## MnPt3O8 (manganese platinum oxide) (space group R-3m)
HSEsol results
remark: not the ground state
largest atomic spin magnetic moment: 3.110 Bohr magnetons

## Ti8C3N2 (space group C2/m)
r²SCAN+D3(BJ)-ATM results
formation energy from the elements: -1.23 eV/atom

## FrNa2SbS4 (space group I-42m), neutral vacancy on the Sb sublattice, supercell of 32 atoms
r²SCAN results
net spin magnetization integrated over the cell: 1 Bohr magnetons
largest atomic spin magnetic moment: 0.138 Bohr magnetons

## ZnIn2SiN4 (space group Fmm2)
r²SCAN results
density ρ: 6.162 g/cc
average distance from each atom to its closest neighbor: 1.899 angstrom
Zn–neighbour distance averaged over the 4 closest atoms: 2.105 angstrom

## LaB2 (space group P6/mmm)
r²SCAN-L results
calculated E_gap: 0.00 eV

## Ti-Ir-Pt compound TiIrPt (space group P63/mmc)
optB88-vdW results
calculated E_gap: 0.00 eV

## NaSr2Ta3O9 (sodium strontium tantalum oxide) (space group P-3m1), neutral Na-on-Sr antisite defect, supercell of 30 atoms
GGA-PBEsol results
average nearest-neighbor outward relaxation at the defect site: 0.017 angstrom
maximum displacement of a host atom from its unrelaxed position: 0.144 angstrom

## Ta-W compound TaW6 (space group I4/mmm), (1 0 0) slab, t_film = 4.8 Å
HSE03 results
WF: 4.10 eV